* Bi2InSbS2Te4, Pb substituting for Bi (site 2 of 2) in a sheet, 1 in 4: r2SCAN+rVV10 (remark: doubtful: it includes the strain energy of another functional's geometry) energy of substitution 0.39 eV
* Cd4SSe2Te in No. 156, In_Cd (next to 1 S and 3 Se), 1 out of 16: PBE+D3(BJ) energy of substitution 0.73 eV